{"compound": "amorphous HfO2 with 6.7 OH/nm²", "system": "(cyclopentadienyl)trimethoxohafnium adsorbed on a full inhibitor layer of butanethiol (bound by BuSH + OH* → C4H9S* + H2O; 3.3 per nm²), 1.19 nm² supercell", "method": "transition-state theory on optB88-vdW//r2SCAN+rVV10", "remark": "not checked against measurements; one patch of a glass that a learned potential made; with estimated vibrations", "Arrhenius desorption activation energy of the intact molecule at 250 °C [eV]": 0.85, "decadic logarithm of the molecular desorption rate constant in s⁻¹ at 150 °C": 8.2, "decadic logarithm of the molecular desorption rate constant in s⁻¹ at 250 °C": 10.2, "decadic logarithm of the molecular desorption rate constant in s⁻¹ at 350 °C": 11.5}